Simulation summary

compound & space group & case & theory & remark & energy released on relaxing charge state +1 from the equilibrium geometry of charge state 0 to its own [eV] & S (q = +1, from the q = 0 geometry) & effective phonon energy at charge +1, +1/0 configuration coordinate [meV] & energy released on relaxing charge state 0 from the equilibrium geometry of charge state +1 to its own [eV] & S (q = 0, from the q = +1 geometry) & effective phonon energy at charge 0, +1/0 configuration coordinate [meV] \\
\hline
monoclinic HfO2 & P21/c & Si on Hf's site, net spin 1 μB at charge +1 and 0 μB at charge 0 & HISS & such values missed their lab check & 1.33 & 40 & 28 & 1.67 & 47 & 32 \\